According to r²SCAN, a neutral Pd-on-Rh antisite defect (Pd_Rh) (next to 4 Pd, 6 Rh and 2 Ru) in RuRh₅Pd₂ (No. 139) (32-atom simulation cell) has an average DOS within approximately ±0.4 eV of the Fermi level of 1.254 states/eV per atom.